First-principles data

At the DFT-HSE06 level, V3WTi2C6 (P-3m1) shows an E_f of -0.59 eV per atom.
According to DFT-HSE06, monoclinic Nb3W2 (C2/m) has an E_f of -0.04 eV per atom.
According to rMS-RPBEl, rhombohedral Hf2TaCo9 (R-3m) (remark: doubtful: it includes the strain energy of another functional's geometry) has an E_f of -0.16 eV per atom.
At the DFT-PBEsol level, monoclinic LaY2Sc3O9 (Cm) shows an E_f of -3.54 eV per atom.
According to DFT-PBEsol, hexagonal Y2GeC (P63/mmc) has an E_f of -0.52 eV per atom.
At the vdW-DF3-opt1 level, trigonal NbWMoS6 (P3m1) shows an E_f of -1.10 eV per atom.
According to DFT-HSE06, In3Ga5Sb5As3 (Pmm2) (remark: doubtful: it includes the strain energy of another functional's geometry) has an E_f of -0.27 eV per atom.
At the vdW-DF level, ZrVSe4 (P2/m) (remark: doubtful: it includes the strain energy of another functional's geometry) shows an E_f of -1.01 eV per atom.
At the PET-OMat-S (machine-learned potential) level, cubic Ni3Ag (Pm-3m) shows an E_f of 0.23 eV per atom.
At the SevenNet-l3i5+D3(BJ) (machine-learned potential) level, rhombohedral In6GaP7 (R3) shows an E_f of -0.21 eV per atom.
At the DFT-r2SCAN level, monoclinic Si3C4 (C2/m) shows an E_f of 0.11 eV per atom.
At the DFT-PBEsol level, hexagonal Y6FeAs2 (P-62m) shows an E_f of -0.67 eV per atom.
According to DFT (LDA), Ca2I3Br (P-3m1) has an E_f of -1.81 eV per atom.
At the DFT-r2SCAN level, Na2UF6 (Immm) shows an E_f of -3.61 eV per atom.
According to DFT-r2SCAN, cubic YReNi4 (F-43m) has an E_f of -0.01 eV per atom.
At the vdW-DF-C09 level, rhombohedral ScGeSbSe4 (R3m) shows an E_f of -0.82 eV per atom.
At the WC level, tetragonal Cu2Bi2O2SSe (P4mm) (remark: doubtful: it includes the strain energy of another functional's geometry) shows an E_f of -0.71 eV per atom.
According to DFT-r2SCAN, L12 MnPt3 (Pm-3m) has an E_f of -0.52 eV per atom.
According to SevenNet-0 (machine-learned potential), tetragonal ScAgSe2 (P-421m) has an E_f of -1.08 eV per atom.
At the MACE-MPA-0 (machine-learned potential) level, rhombohedral Ca4HgSe5 (R-3m) shows an E_f of -1.61 eV per atom.
At the OFR2 level, GeBi2S2Te2 (Pmm2) (remark: doubtful: it includes the strain energy of another functional's geometry) shows an E_f of -0.14 eV per atom.
According to DFT-r2SCAN, rhombohedral CoCu6 (R-3m) (remark: doubtful: it includes the strain energy of another functional's geometry) has an E_f of 0.04 eV per atom.
At the DFT-r2SCAN level, monoclinic MoAu3Ni (C2/c) shows an E_f of 0.26 eV per atom.
At the DFT-HSE06 level, tetragonal Ti3WAl2 (P4/mmm) (remark: doubtful: it includes the strain energy of another functional's geometry) shows an E_f of -0.34 eV per atom.
At the r2SCAN+rVV10 level, monoclinic Rh6PdCu (C2/m) (remark: doubtful: it includes the strain energy of another functional's geometry) shows an E_f of 0.06 eV per atom.
According to DFT-PBEsol, orthorhombic BaLa2O4 (Cmcm) has an E_f of -3.24 eV per atom.
According to DFT-r2SCAN, hexagonal LaCuSb (P63/mmc) has an E_f of -0.93 eV per atom.
At the r2SCAN-L level, SiCoGe (Pnma) (remark: doubtful: it includes the strain energy of another functional's geometry) shows an E_f of 0.02 eV per atom.
At the r2SCAN+rVV10 level, orthorhombic AsTaO4 (Cmc21) (remark: doubtful: it includes the strain energy of another functional's geometry) shows an E_f of -2.30 eV per atom.
According to DFT-HSE06, monoclinic Ir3Se2Te4 (C2/m) (remark: doubtful: it includes the strain energy of another functional's geometry) has an E_f of -0.46 eV per atom.
According to PET-OMat-S (machine-learned potential), rhombohedral Ta2RuCo3 (R-3m) has an E_f of -0.19 eV per atom.
According to DFT-HSE06, monoclinic Sc6PAs5 (C2/m) (remark: doubtful: it includes the strain energy of another functional's geometry) has an E_f of -1.62 eV per atom.